First-principles data

wurtzite AlN (space group P63mc), interstitial Au, charge +1, no free-carrier scattering, averaged over directions / PBEsol (partly with r2SCAN force constants) + T-matrix and Boltzmann transport (remark: the same calculation in r2SCAN missed its lab check on dopants that give free carriers; the defect's scattering is probably a little low; rough, as it's largely extrapolated to long waves; rough, as an atom is too loosely held to be harmonic) / lattice thermal conductivity at 300 K (1e21 defects/cm³): 14.6 W/(m K)
4H-silicon carbide, N interstitial defect (Nᵢ), 4H polytype, charge -1, no free-carrier scattering, averaged over directions / r2SCAN + T-matrix and Boltzmann transport (remark: this method missed its lab check on dopants that give free carriers; the defect's scattering is probably a little low; rough, as it's largely extrapolated to long waves) / lattice thermal conductivity at 300 K (1e21 defects/cm³): 75.5 W/(m K)
zinc-blende BP (space group F-43m), Ni on B's site, charge +1, no free-carrier scattering, 1e20 defects/cm³ / r2SCAN + T-matrix and Boltzmann transport (remark: this method missed its lab check on dopants that give free carriers; rough, as its electronic state depends on the k-points) / lattice thermal conductivity at 300 K (free paths limited by boundaries to 20 nm): 23.6 W/(m K) / lattice thermal conductivity at 300 K (free paths limited by boundaries to 100 nm): 45.5 W/(m K) / lattice thermal conductivity at 300 K (free paths limited by boundaries to 1000 nm): 67.1 W/(m K)
monoclinic gallium(III) oxide, Ga-site Ba (Ba_Ga), tetrahedral Ga site, charge -1, no free-carrier scattering, 1e20 defects/cm³, averaged over directions / PBEsol (partly with r2SCAN force constants) + T-matrix and Boltzmann transport (remark: the same calculation in r2SCAN missed its lab check on dopants that give free carriers) / lattice thermal conductivity at 300 K (with only the defect's mass change): 15.7 W/(m K)
ZnInGaO4 (space group R3m), Pt on Ga's site, ordered model, neutral, 1 unpaired electron, 1e20 defects/cm³, averaged over directions / PBEsol (partly with r2SCAN force constants) + T-matrix and Boltzmann transport (remark: the same calculation in r2SCAN missed its lab check; leaves out scattering by the defect's spin or reorientation; the real, disordered material conducts heat much less well) / lattice thermal conductivity at 300 K (free paths limited by boundaries to 20 nm): 4.36 W/(m K) / lattice thermal conductivity at 300 K (free paths limited by boundaries to 100 nm): 6.61 W/(m K) / lattice thermal conductivity at 300 K (free paths limited by boundaries to 1000 nm): 9.97 W/(m K)
β-silicon nitride, N-site H (H_N), 2c (on the threefold axis) N site, charge -2, H relaxed off the site, like an interstitial beside a vacancy, no free-carrier scattering, averaged over directions / PBEsol (partly with r2SCAN force constants) + T-matrix and Boltzmann transport (remark: the same calculation in r2SCAN missed its lab check on dopants that give free carriers; the defect's scattering is probably a little low; this method makes the pure crystal's conductivity far too high; rough, as an atom is too loosely held to be harmonic) / lattice thermal conductivity at 300 K (1e17 defects/cm³): 163 W/(m K) / lattice thermal conductivity at 300 K (1e18 defects/cm³): 160 W/(m K) / lattice thermal conductivity at 300 K (1e19 defects/cm³): 141 W/(m K) / lattice thermal conductivity at 300 K (1e20 defects/cm³): 77.9 W/(m K) / lattice thermal conductivity at 300 K (1e21 defects/cm³): 27.4 W/(m K)
wurtzite beryllia, O-site As (As_O), neutral, 1 unpaired electron, 1e20 defects/cm³, averaged over directions / PBEsol (partly with r2SCAN force constants) + T-matrix and Boltzmann transport (remark: the same calculation in r2SCAN missed its lab check; leaves out scattering by the defect's spin or reorientation; from a small supercell, whose images affect the defect strongly; rough, as an atom is too loosely held to be harmonic) / lattice thermal conductivity at 300 K (free paths limited by boundaries to 20 nm): 38.5 W/(m K) / lattice thermal conductivity at 300 K (free paths limited by boundaries to 100 nm): 71.0 W/(m K) / lattice thermal conductivity at 300 K (free paths limited by boundaries to 1000 nm): 93.2 W/(m K)
sapphire (aluminum oxide), O-site Se (Se_O), charge +4, Se relaxed off the site, like an interstitial beside a vacancy, no free-carrier scattering, averaged over directions / HSE06 (partly with r2SCAN force constants) + T-matrix and Boltzmann transport (remark: the same calculation in r2SCAN missed its lab check on dopants that give free carriers; the defect's scattering is probably a little low) / lattice thermal conductivity at 300 K (1e17 defects/cm³): 37.3 W/(m K) / lattice thermal conductivity at 300 K (1e18 defects/cm³): 36.9 W/(m K) / lattice thermal conductivity at 300 K (1e19 defects/cm³): 33.9 W/(m K) / lattice thermal conductivity at 300 K (1e20 defects/cm³): 22.0 W/(m K) / lattice thermal conductivity at 300 K (1e21 defects/cm³): 9.75 W/(m K)